First-principles data

formula, space group, system, method, result
tetragonal TaPd₆Te, P4/mmm, "neutral palladium on the tellurium site, 32-atom cell", r2SCAN, density of states within about 0.4 eV of the Fermi level 0.459 states/eV per atom
Hf2NiSi2, P4/mbm, "neutral Ni vacancy, 30-atom cell", r2SCAN, density of states within about 0.4 eV of the Fermi level 0.367 states/eV per atom
rhombohedral HoCsSe₂, R-3m, -, r2SCAN, largest spin moment on one atom 3.848 μB
trigonal Cs₂NaIrCl₆, P-3m1, -, HSE06, calculated widest gap near the Fermi level 3.717 eV; calculated gap between filled and empty levels 3.717 eV